According to PET-OMat-S (machine-learned potential), BiSc4Sb3S4 in I4mm, No. 107 has a lowest optical phonon at the zone centre (negative if imaginary) of 46.23 cm⁻¹.

According to PET-MAD-S 1.6 (machine-learned potential), IrBiTe in P213 has a mean lattice thermal conductivity at 300 K of 14.29 W/(m K) and a mean lattice thermal conductivity at 300 K with a single isotope of each element of 14.47 W/(m K).